Crystal  System  Functional  Remark  Result
an α-In2Se3-type monolayer of AlInSe2Te (Se-Al-Te-In-Se from the bottom)  the polar form is the one with its fourfold metal below, in a form with sixfold metals and the middle anion centred (AbCaB), on the polar form's lattice  r²SCAN  not checked against measurements  energy relative to the polar form 123.67 meV per 5-atom cell
monolayer of AlInS₃ adopting the α-In₂Se₃ structure, layer sequence S–In–S–Al–S from top to bottom  reference: polar form with bottom tetrahedral metal, reversed-polarization form at its own equilibrium lattice constant  r2SCAN+rVV10  not checked against measurements  energy relative to the polar form 278.21 meV per 5-atom cell
α-In₂Se₃-type monolayer of Ga₂SeTe₂ (Te-Ga-Se-Ga-Te from the bottom)  in a form with both metals fourfold, on its own relaxed lattice  r2SCAN+rVV10  not checked against measurements; the gap closes away from the polar form, so it's sensitive to the k-mesh; the polar form has no barrier to reversal  energy relative to the polar form -126.24 meV per 5-atom cell
monolayer Ga₂Se₃ in the α-In₂Se₃ structure  at -4% biaxial strain, in a form with sixfold metals and the middle anion off-centre, on the polar form's lattice  r2SCAN+rVV10  not checked against measurements  energy relative to the polar form 102.61 meV per 5-atom cell
Ga₂Se₂Te monolayer, α-In₂Se₃ structure, selenium-gallium-selenium-gallium-tellurium from the bottom  polar form = the one with the fourfold metal at the bottom, this one polar too but AbBaC-stacked, with the cell kept at the polar form's  GGA-PBEsol  not checked against measurements; rough, as the gap is nearly or fully closed; the gap closes away from the polar form, so it's sensitive to the k-mesh  energy relative to the polar form 16.76 meV per 5-atom cell
an α-In2Se3-type monolayer of Al2Se2Te (Se-Al-Se-Al-Te from the bottom)  the polar form is the one with its fourfold metal below, in a form with sixfold metals and the middle anion centred (AbCaB), on the polar form's lattice  HSE06 on r2SCAN+rVV10 geometries  not checked against measurements  energy relative to the polar form 493.48 meV per 5-atom cell
Al₂S₂Se monolayer, α-In₂Se₃ structure, sulfur-aluminum-sulfur-aluminum-selenium from the bottom  polar form = fourfold metal below, reversed form = fourfold metal above, evaluated at the polar form's lattice  r²SCAN  not checked against measurements  energy relative to the polar form 57.30 meV per 5-atom cell; electrostatic potential step (vacuum above minus below) 2.253 V
In₂SeTe₂ quintuple layer of α-In₂Se₃ type (Te-In-Te-In-Se from the top)  polar form = fourfold metal below, reversed form = fourfold metal above, evaluated at the polar form's lattice  HSE06 on r2SCAN+rVV10 geometries  not checked against measurements  energy relative to the polar form 16.40 meV per 5-atom cell; electrostatic potential step (vacuum above minus below) 1.382 V
an α-In2Se3-type monolayer of Ga2S3  at -4% biaxial strain, in a form with sixfold metals and the middle anion off-centre, on the polar form's lattice  r²SCAN  not checked against measurements  energy relative to the polar form 138.89 meV per 5-atom cell
an α-In2Se3-type monolayer of GaInSSe2 (Se-Ga-S-In-Se from the bottom)  the polar form is the one with its fourfold metal below, in a form that is polar, but stacked as AbBaC, on its own relaxed lattice  GGA-PBEsol  not checked against measurements  energy relative to the polar form 11.46 meV per 5-atom cell